First-principles data

* Pt6InSb in No. 123: vdW-DF-cx electronic density of states near the Fermi level (within about 0.2 eV) 0.372 states/eV per atom
* VTi2ZrN4 in P2/m: PW91 electronic density of states near the Fermi level (within about 0.2 eV) 0.423 states/eV per atom, spin polarization near the Fermi level -2.22 %, highest spin moment of any atom 0.927 μB
* TiMoCSn in No. 25, at 6 GPa: LDA electronic density of states near the Fermi level (within about 0.2 eV) 0.965 states/eV per atom
* Co2RuPd2Si5 in No. 99: PBE electronic density of states near the Fermi level (within about 0.2 eV) 0.528 states/eV per atom
* Zn2TeS in No. 123: PBE electronic density of states near the Fermi level (within about 0.2 eV) 0.297 states/eV per atom, average Fermi velocity 5.490 10⁵ m/s
* δ-WN in P-6m2: PBEsol electronic density of states near the Fermi level (within about 0.2 eV) 0.492 states/eV per atom, average Fermi velocity 7.331 10⁵ m/s, unscreened plasma energy averaged over polarisation directions 8.506 eV, ω_p (basal plane) 8.274 eV, intraband plasma energy for polarisation parallel to the c axis 8.953 eV, bulk resistivity × MFP, directional mean 5.212 10⁻¹⁶ Ω m²
* Y2CoNiO6 in No. 99, in the Bi2CoNiO6 lattice: PBEsol electronic density of states near the Fermi level (within about 0.2 eV) 0.408 states/eV per atom, spin polarization near the Fermi level -45.11 %, highest spin moment of any atom 0.700 μB
* TiFeO3 in R3c: rSCAN electronic density of states near the Fermi level (within about 0.2 eV) 0.142 states/eV per atom, spin polarization near the Fermi level -100 %, highest spin moment of any atom 3.748 μB [experiment: TiFeO3 (R-3): ordered moment 4 μB (for Fe, approximate, neutron diffraction)]
* SnIn in C2/m, on the lattice of AgIn: PBEsol electronic density of states near the Fermi level (within about 0.2 eV) 0.450 states/eV per atom
* Au2PdAg in No. 216, in the Au2NiAg lattice: PBEsol electronic density of states near the Fermi level (within about 0.2 eV) 0.280 states/eV per atom, average Fermi velocity 9.894 10⁵ m/s
* CoNi2Sn6 in Immm: PBE electronic density of states near the Fermi level (within about 0.2 eV) 0.396 states/eV per atom
* K2NiF4-type Ba2RuO4 in No. 139, +2% axial strain in the [100] direction: PBEsol electronic density of states near the Fermi level (within about 0.2 eV) 0.555 states/eV per atom, E_strained − E_unstrained 1.453 meV atom⁻¹, uniaxial tensile stress (negative in compression) 2.003 GPa
* cubic rhenium(VI) oxide in No. 221, under biaxial strain of +0.5% in the (110) plane: PBEsol (remark: doubtful) electronic density of states near the Fermi level (within about 0.2 eV) 0.223 states/eV per atom
* B2NAs in No. 164: GFN1-xTB (tight binding) electronic density of states near the Fermi level (within about 0.2 eV) 0.265 states/eV per atom, average Fermi velocity 7.770 10⁵ m/s
* PbTiSe3, sheet: rev-vdW-DF2 electronic density of states near the Fermi level (within about 0.2 eV) 0.400 states/eV per atom
* GaGe2InTe5 in No. 156, in the ScGe2InTe5 lattice: LDA electronic density of states near the Fermi level (within about 0.2 eV) 0.335 states/eV per atom
* Ta4Ru2N3 in No. 12, in the Ta4Nb2N3 lattice: PBEsol electronic density of states near the Fermi level (within about 0.2 eV) 0.659 states/eV per atom
* InAl2N2As in No. 119: LDA electronic density of states near the Fermi level (within about 0.2 eV) 0.170 states/eV per atom
* YInNi2O6 in No. 146, in the BiInNi2O6 lattice: PBEsol electronic density of states near the Fermi level (within about 0.2 eV) 0.354 states/eV per atom, spin polarization near the Fermi level -12.28 %, highest spin moment of any atom 0.581 μB
* HfTiGeSi3 in C2: revTPSS electronic density of states near the Fermi level (within about 0.2 eV) 0.346 states/eV per atom
* SrAlP in No. 129, in the SrSnP lattice: r2SCAN electronic density of states near the Fermi level (within about 0.2 eV) 0.192 states/eV per atom
* PdPtGe in No. 38, [010]–[001] shear strain: +3.6%: LAK electronic density of states near the Fermi level (within about 0.2 eV) 0.216 states/eV per atom
* Bi2O2Te in I4/mmm: WC electronic density of states near the Fermi level (within about 0.2 eV) 0.043 states/eV per atom
* ScBi (scandium monobismuthide) in No. 225, in the ScSb lattice: LDA electronic density of states near the Fermi level (within about 0.2 eV) 0.195 states/eV per atom, average Fermi velocity 6.906 10⁵ m/s, G_H 40.32 GPa, Hill Young's modulus E_H 105.5 GPa, C11 218.5 GPa, C12 28.43 GPa